Q: What does r2SCAN+rVV10 with HSE06 band edges give for Pb incorporated on the Ge sublattice in rhombohedral germanium(II) telluride (μ<sub>i</sub> = μ<sub>i</sub>(pure element) for every species) (remark: not checked against measurements)?
A: The midgap formation energy is -0.55 eV and the favoured charge state with the Fermi energy at the middle of the band gap is 0.00 e.